DFT results

ScInAl4N6 in Cm by PET-OMAD-S+D3(BJ) (machine-learned potential) -> bulk modulus 179 GPa
rhombohedral ordered In0.8Al0.2P0.2As0.8 in R3m by PET-MAD-S 1.6 (machine-learned potential) -> bulk modulus 60 GPa
cubic antiperovskite Ca3GeO in Pm-3m by PBEsol -> bulk modulus 63 GPa
monoclinic ordered Sn0.5Si0.5O2 in P2 by SevenNet-0+D3(BJ) (machine-learned potential) -> bulk modulus 24 GPa
monoclinic TiMo6 in C2/m by PET-OMat-S (machine-learned potential) -> bulk modulus 227 GPa
rhombohedral ordered In0.5Ga0.5Se in R3m by LDA -> bulk modulus 31 GPa
cubic CoIr3 in Pm-3m by PET-OMat-S (machine-learned potential) -> bulk modulus 271 GPa
YSc3In2N6 in Pmmm by MACE-MPA-0 (machine-learned potential) -> bulk modulus 178 GPa
monoclinic HfSnO4 in C2/m by PBE -> bulk modulus 160 GPa
YSc4AlN6 in C2/m by PET-MAD-S 1.6 (machine-learned potential) -> bulk modulus 189 GPa
orthorhombic ordered Zn0.75Cd0.25S0.75Se0.25 in Amm2 by Stillinger-Weber (force field) -> bulk modulus 80 GPa
PtAuSn8 in C222 by PET-MAD-S 1.6 (machine-learned potential) -> bulk modulus 54 GPa
trigonal Ga3PAsSb in P3m1 by PET-MAD-S 1.6+D3(BJ) (machine-learned potential) -> bulk modulus 64 GPa
hexagonal Ni6PGaSn in P-6 by PET-OMat-S (machine-learned potential) -> bulk modulus 157 GPa
orthorhombic ordered ZnSe0.6Te0.4 in Imm2 by PBEsol -> bulk modulus 58 GPa
tetragonal Sr3Sc2S6 in I4/mmm by PET-MAD-S 1.6 (machine-learned potential) -> bulk modulus 53 GPa
Ge2SnSiO8 in Pmmm by PBE+D3 -> bulk modulus 203 GPa
hexagonal ZrFe6Si5Ge in P-6m2 by MACE-MPA-0 (machine-learned potential) (remark: not the ground state) -> bulk modulus 164 GPa
monoclinic ordered Mg0.5Zn0.5Br2 in C2/m by PBE+D3(BJ) -> bulk modulus 21 GPa
monoclinic Sn2BiSb3Te8 in Pm by MACE-MPA-0 (machine-learned potential) -> bulk modulus 34 GPa
cubic ordered Cd0.25Hg0.75Se in P-43m by PBE -> bulk modulus 43 GPa
monoclinic MgZn5O6 in C2 by PBEsol -> bulk modulus 141 GPa
cubic ordered K0.5Rb0.5MnF3 in Fm-3m by PBEsol (remark: not the ground state) -> bulk modulus 75 GPa
orthorhombic ordered TiTa0.5Nb0.5Ni2Al4 in Fmm2 by SevenNet-l3i5 (machine-learned potential) -> bulk modulus 119 GPa
trigonal ordered InSe0.5S0.5 in P3m1 by PBE+D3(BJ) -> bulk modulus 28 GPa
rhombohedral LiFe6Si4 in R-3m by PET-OMat-S (machine-learned potential) -> bulk modulus 182 GPa
trigonal WSiC2 in P3m1 by PET-OMat-S (machine-learned potential) -> bulk modulus 220 GPa
monoclinic Ga5AlN3As3 in Pm by PET-MAD-S 1.6 (machine-learned potential) -> bulk modulus 106 GPa
orthorhombic Si3C in Imm2 by r2SCAN -> bulk modulus 136 GPa
rhombohedral ordered Hf1.5Zr0.5WN3 in R3 by SevenNet-0 (machine-learned potential) -> bulk modulus 244 GPa
tetragonal ordered Al0.375In0.25Ga0.375N in P-4 by MACE-MPA-0 (machine-learned potential) -> bulk modulus 171 GPa
cubic Li3Ag in Fm-3m by PET-OMAD-S (machine-learned potential) -> bulk modulus 26 GPa